Crystal, Space group, Method, Result
VNiPd4, C2/m, r2SCAN, g(EF) 0.87 per eV per atom
NaAg2LuF8, I422, r2SCAN, critical temperature for antiferromagnetic order 20 K; mean-field ordering temperature 25 K; θCW -18 K; width of the magnon spectrum 15 meV; highest magnon speed 9.0 km/s; velocity of the slowest spin waves 4.9 km/s
CaCu2S4Sn, #121, r2SCAN shifted to the HSE06 gap, n(E ⊥ c) at 589 nm 2.89; nc(589 nm) 2.91
CuHfZnZr, #99, r2SCAN, mean atomic volume 17.6 Å^3/atom